Crystal, Symmetry, System, Functional, Specific surface energy [J m-2]
Mg2ZnSe2S, Cmc21, (310) surface, DFT-r2SCAN, 0.50
Ba2Mn2Bi2O, P63/mmc, (0001) surface, DFT-r2SCAN, 0.74